Computed values

| Crystal | Space group | Case | Functional | Remark | Result |
|---|---|---|---|---|---|
| clean TiN(100) slab | - | O atom (bonded to C; O-C 1.15 Å) of intact adsorbed W(CO)6, at a coverage of 0.86/nm² | r²SCAN on r²SCAN+rVV10 geometries | - | atoms-in-molecules (AIM) charge on O in the ground state -1.14 e |
| the product complex of the gas-phase ligand exchange WO2Cl2 + Al(CH3)3 → WO2(CH3)Cl + Al(CH3)2Cl | - | singlet | ωB97X-D3(BJ) | - | entropy relative to the separated reactants at 298 K and 1 bar -177.0 J/(mol K); O···Al separation in the additional bonding contact between the reactants 1.84 Å; O-Al Mayer bond order (extra bond between the reactants) 0.69; total Hirshfeld charge of the reactant 1 fragment -0.07 e |
| SiH2I2 on 2×1-reconstructed Si0.5Ge0.5(100) with both atoms of each dimer capped by one H | - | molecularly adsorbed at 0.82 per nm² | r²SCAN+rVV10 | one random arrangement of the alloy | min. nonbonded d(Si···H), Si in adsorbate, H in surface 2.74 Å; largest adsorption-induced change in I-Si bond length 0.011 Å; largest adsorption-induced change in Si-H bond length 0.004 Å |
| gaseous AgCl(CO) | - | name: carbonylchlorosilver | ωB97X-D3(BJ) | - | distance between Ag and Cl 2.266 Å; distance between Ag and C 2.018 Å; ∠C–Ag–Cl 180 degrees |
| the gas-phase reaction Fe(CO)4(PMe3) → Fe(CO)4 + PMe3 | - | - | ωB97M-V//PBE0-D3(BJ) | this method missed its lab check; unsure, as CCSD(T) disagrees; a ground state's spin is unsure | bond dissociation enthalpy, ΔH_298 184.0 kJ/mol; ΔG (298 K, 1 bar) 122 kJ/mol; ΔG (500 K, 1 bar) 78 kJ/mol; ΔG (700 K, 1 bar) 35 kJ/mol |
| a 5-atom Al cluster on bare Ge(100), with buckled dimers (p(2×2)) | - | unreacted with the surface | rev-vdW-DF2 | the same calculation in r2SCAN+rVV10 missed its lab check; a much lower form may have been missed; rests on an intact structure that is metastable against reacting with the surface; the flat form isn't level | energy of the heaped or upright form less the flat-lying form 1.25 eV |
| fluorinated α-Al2O3 (0001) surface with an F coverage of 10.2 nm⁻² | - | reaction Al* + 3 F* + 2 pyridine(g) → Al vacancy + AlF3(py)2(g) (py = pyridine) at a top Al atom (originally bonded to 3 F and 3 O), rebuilt surface, 1.37 nm² simulation cell | rev-vdW-DF2//r²SCAN+rVV10 | not checked against measurements; the starting site has a lower form; the surface has many rebuilt forms, and lower ones may exist | net reaction energy per atom removed 1.43 eV |
| splitting of chemisorbed SiH2I into adsorbed SiH2 and an iodine adatom on Si-terminated TaSi2(10-12) | - | - | r²SCAN+rVV10//rev-vdW-DF2 | not checked against measurements; the surface itself rearranges | reaction energy relative to isolated adsorbed species, without coadsorbate interactions -0.75 eV |
| a 4-atom Ta cluster on bare β-Mo2N(001) | - | lowest form found, unreacted with the surface | DFT (PBEsol) | the same calculation in r2SCAN+rVV10 missed its lab check; rests on an intact structure that is metastable against reacting with the surface | cluster binding energy per atom vs. separated adatoms on the surface (positive = bound) 0.69 eV; energy to remove one atom from the cluster as an isolated adatom 1.54 eV; formation energy per atom with respect to bulk metal 1.18 eV; cluster binding energy per atom with respect to atoms in vacuum (> 0 if bound) 7.75 eV; splitting energy into 2-atom + 2-atom adsorbed clusters 1.89 eV |
| a-InGaZnO (In:Ga:Zn = 1:1:2) | - | O atom (neighbours Zn at 1.94 Å (which has 4 O), Zn at 2.02 Å (4 O), Zn at 2.05 Å (4 O), In at 2.14 Å (6 O)), pristine structure from quench run 4 | r2SCAN meta-GGA | not checked against measurements; a learned potential made the glass | initial-state chemical shift of the O 1s binding energy from its mean in the defect-free film -0.12 eV |
| gas-phase dissociation W(NtBu)2(NMe2) → W(NtBu)2 + NMe2 | - | - | r²SCAN-D4//ωB97X-D3(BJ) | not checked against measurements | energy required to break the bond at T = 0 K 3.87 eV |
| W (tungsten) | Im-3m | substitutional Ag solute on the W site at a coherent (112) twin boundary | r2SCAN meta-GGA | not checked against measurements | segregation energy at the site closest to the fault plane (negative = bound) -0.282 eV; ΔE_seg (most favorable site near the fault, negative = segregation favored) -0.621 eV |
| bare Rh(111) | - | Al atom (bonded to 3 Cl, and to 3 Rh of the surface) of intact adsorbed AlCl3, coverage 1.01 per nm² | PBEsol ΔSCF on r²SCAN+rVV10 geometries | not checked against measurements; at best metastable, as a reacted form is lower | Al 2p3/2 BE shift from Al with 3 bonded Cl neighbors in AlCl3 vapor (WF of the adsorbate-free surface added) -3.68 eV |
| amorphous indium gallium zinc oxide (In:Ga:Zn = 5:1:3 in atomic ratio) with interstitial fluorine | - | fluoride site at q = -1, bond lengths F–Zn 2.00 Å, F–In 2.24 and 2.57 Å, Fermi level at the CBM, relative to ½F2 | DD-PBE0 | a learned potential made the glass; not checked against measurements; one site in one model | formation energy in charge state -1 -2.78 eV |
| gaseous BF3(thf) | - | name: trifluoro(tetrahydrofuran)boron | ωB97M-V//ωB97X-D3(BJ) | - | energy change of the cation on relaxation from the neutral geometry (cation consists of weakly bound fragments) -1.64 eV |
| gas-phase dissociation ZnCp2⁺ → ZnCp⁺ + Cp | - | - | ωB97M-V//ωB97X-D3(BJ) | not checked against measurements | dissociation energy (T = 0 K) 2.50 eV |
| reaction Si2H6* → 2 SiH3* on Si/Ti-terminated C54-TiSi2(131) (axes a < b < c) | - | - | rev-vdW-DF2 | this method missed its lab check | activation barrier relative to the adsorbed reactant 0.67 eV; energy of the activated complex relative to the reactant in the gas phase -1.04 eV |
| AlN (aluminum nitride) | P6_3mc | ordered substitutional alloy with C occupying 1/8 of the Al sites, hexagonal wurtzite, P3m1-symmetric Al7CN8 cell with no net charge, stretched along [0001], free of lateral and shear stress | r2SCAN meta-GGA | run without spin, though a magnetic state lies lower at the highest stress | elastic strain energy per atom under a tensile strain of 8.4% 66.7 meV per atom |
| Si(100)-(2×1), with one H on each dimer atom | - | etch step (*Si)2(*SiH)SiH + HF(g) + HF(g) → (*Si)2(*SiH)SiF + HF(g) + H2(g) (HF replacing H, with a second HF as the proton's relay), 1.18 nm² cell | HSE06-D3(BJ)//r²SCAN+rVV10 | not checked against measurements | total co-adsorption energy of the two molecules in the initial state, negative for binding -0.47 eV; ΔE_rxn (separated reactants → separated products) -0.85 eV; ΔE_rxn (separated reactants → adsorbed products, before desorption) -1.23 eV; total desorption energy of both volatile products 0.38 eV |
| the gas-phase reaction GeH3(CF3) → GeH3 + CF3 | - | - | a collision-limit estimate on PBE0-D3(BJ) | not checked against measurements | log10(k∞,max/s⁻¹) at 200 °C -14.8; log10(k∞,max/s⁻¹) at 300 °C -9.0; log10(k∞,max/s⁻¹) at 400 °C -5.0 |
| pair of neutral Cr and Hg atoms in vacuum | - | minimum-energy electronic state among those found | scalar-relativistic r²SCAN | - | highest occupied one-electron energy level at an internuclear separation of 0.7 Å -4.14 eV; highest occupied one-electron energy level at an internuclear separation of 0.8 Å -3.25 eV; highest occupied one-electron energy level at an internuclear separation of 0.9 Å -2.96 eV; highest occupied one-electron energy level at an internuclear separation of 1 Å -3.08 eV; highest occupied one-electron energy level at an internuclear separation of 1.1 Å -3.35 eV; highest occupied one-electron energy level at an internuclear separation of 1.2 Å -4.80 eV |
| the reaction Al(CH3)2Cl* + CuI* → Al(CH3)2ClI* + Cu* on Al-terminated θ-CuAl2(001) | - | - | harmonic transition-state theory on rev-vdW-DF2 | this method missed its lab check on barriers; only an estimate, as no saddle converged | log10 of the forward rate constant in site⁻¹ s⁻¹ at 200 °C and unit coverages 4.3; log10 of the forward rate constant in site⁻¹ s⁻¹ at 300 °C and unit coverages 5.5; log10 of the forward rate constant in site⁻¹ s⁻¹ at 400 °C and unit coverages 6.4 |
| AlCl* on Al/Ir-terminated IrAl(110) | - | 1.02 nm² surface supercell | rev-vdW-DF2 | the surface itself rearranges | WF at 9.8 per nm² 4.65 eV; mean Bader charge per adsorbate at 9.8 per nm² 1.00 e |
| a-InGaZnO (In:Ga:Zn = 2:1:2) | - | 14 Ga atoms, pristine structure from quench run 2 | r2SCAN meta-GGA | such values missed their lab check; a learned potential made the glass | mean absolute C_Q(⁷¹Ga) (all sites) 17.2 MHz; mean gallium-71 quadrupolar coupling magnitude C_Q for the 7 atoms with 4 oxygen nearest neighbours 15.5 MHz; mean gallium-71 quadrupolar coupling magnitude C_Q for the 7 atoms with 5 oxygen nearest neighbours 18.9 MHz |
| monoclinic HfO2(010) between Mo(110) electrodes with 5.6 more O per nm² | - | O atom (bonded to 4 Hf at 2.12 to 2.31 Å; 4.3 Å into the monoclinic HfO2(010) from the electrode's outer plane) in a stack | r²SCAN ΔSCF | atoms' shifts narrowly missed their lab check; one small model of the interface; the oxide's binding energies are probably too high | BE(O 1s) from the Fermi level after calibration against a single measured line 531.40 eV |
| (010) YF3 | - | ligand transfer F* + SiCl2(CH3)2 → Cl* + SiFCl(CH3)2, which hands Cl to a top Y atom (originally bonded to 8 F), surface unit cell of 1.66 nm² | transition-state theory on HSE06-D3(BJ)//r²SCAN+rVV10 | r2SCAN+rVV10 missed its lab check on barriers; a higher saddle may lie on the way; the saddle covers only a later part of the step | log10 of the reaction rate per free site (s⁻¹) from the gas at 1 Torr and 150 °C 1.0; log10 of the reaction rate per free site (s⁻¹) from the gas at 1 Torr and 250 °C 0.9; log10 of the reaction rate per free site (s⁻¹) from the gas at 1 Torr and 350 °C 0.9; log10 of the unimolecular rate constant in s⁻¹ at 150 °C, adsorbed state to transition state 5.8; log10 of the unimolecular rate constant in s⁻¹ at 250 °C, adsorbed state to transition state 7.0; log10 of the unimolecular rate constant in s⁻¹ at 350 °C, adsorbed state to transition state 7.9 |
| SiO2/Si(001) (model 2) | - | O atom (bonded to 2 Si at 1.62 to 1.64 Å with an angle of 145°; 3.4 Å from the defect's centre; 1.4 Å into the amorphous SiO2 from the interface) at a Si dangling bond (backed by three Si, a model of the Pb1 centre) (charge 0; spin moment 1 μB; 1.1 Å into the Si from the interface) in a stack | PBEsol ΔSCF on HSE06 geometries | atoms' shifts narrowly missed their lab check; one small model of the interface; the mean of any spin-split line | O 1s core-level shift with respect to the mean binding energy in the interior of a-SiO2 without the defect -0.37 eV |
| monoclinic HfO2 | P21/c | S on O's site, on the O site with 3 Hf neighbours at a mean 2.08 Å, net spin 1 μB at charge +1 and 0 μB at charge 0 | HSE06 + one-dimensional multiphonon theory | it has rearranged away from the named sites; one charge is never the lowest (negative U); other routes probably dominate; such values missed their lab check badly, and real capture can be far faster | σ_n(T = 300 K) for direct multiphonon capture of an electron at a defect of charge +1 1.4e-24 cm²; σ_n(T = 450 K) for direct multiphonon capture of an electron at a defect of charge +1 1.3e-22 cm²; direct multiphonon rate coefficient for electron capture at room temperature into the defect with initial charge q = +1 1.3e-17 cm³/s |
| gaseous RuOCl | - | name: chlorooxoruthenium | PBE0-D3(BJ)//ωB97X-D3(BJ) | a ground state's spin is unsure | E_el(doublet) − E_el(quartet) 0.13 eV |
| a-InGaZnO4 (low density, 4.75 g/cc) | - | O atom (bonded to 1 Ga and 2 Zn; 3.13 Å from the defect) at an O vacancy holding two H (charge 0; as two H on metals; the missing O was bonded to 1 In, 1 Ga and 1 Zn; nearest metals Ga at 2.0 Å, Zn at 2.2 Å, In at 2.2 Å, Ga at 3.0 Å and Zn at 3.7 Å) | r2SCAN meta-GGA | such values missed their lab check; a learned potential made the glass | C_Q(¹⁷O) 5.49 MHz; EFG asymmetry parameter η 0.15 |
| the gas-phase dissociative electron attachment e⁻ + iPrCp → C5H4 (SMILES [C]1C=CC=C1) + iPr⁻ | - | parent molecule: isopropylcyclopentadienyl radical | B2GP-PLYP-D3(BJ)//ωB97X-D3(BJ) | not checked against measurements | thermochemical reaction threshold ΔE(0 K) 4.66 eV |
| w-GaN:Y with Y at 16.7% of cation sites | - | zero stress, single Ga40Y8N48 SQS, lowest-energy unconstrained switching path found, 48 f.u. reversed | r²SCAN+rVV10 | - | saddle-point volume per cation site 24.97 Å³; c/a at the transition state 1.602; computed band gap (at the transition state) 2.0 eV |